DFT results

[PBEsol on HSE06 geometries] MgO [Fm-3m], vacancy–nitrogen defect pair (Va_Mg–N_O), charge 0, spin 1/2, about Cs symmetry, nucleus: Mg with 5 O at 2.01 to 2.09 Å, 2.82 Å from the atom with the most spin (remark: this charge is never the stable one): CQ(²⁵Mg) = 8.88 MHz, atomic spin population (Voronoi partitioning) = 0.009 electrons